Calculated properties

r2SCAN run on MnCrP in P-62m finished: magnetic moment = 0.48 μ_B/atom